{"compound": "AlCuNiTi", "space_group": "F-43m", "system": "-1% (001) biaxial strain", "method": "r2SCAN+rVV10", "volume per atom [Å^3/atom]": 12.7}
{"compound": "Cl4I4Pb3Sn", "space_group": "P1", "method": "rVV10", "remark": "doubtful: it relaxed to a cell whose proportions differ from the given one's by over 8%", "hole conductivity effective mass (directional harmonic mean) [m₀]": 1.515, "Voigt–Reuss–Hill shear modulus [GPa]": 5.54, "VRH Young's modulus [GPa]": 15.31, "maximum phonon frequency at Γ (simulation cell) [1/cm]": 182.7, "alloy formation enthalpy from the C2/m parent compounds PbClI and SnClI [meV/atom]": 0.233, "VRH Poisson's ratio": 0.382}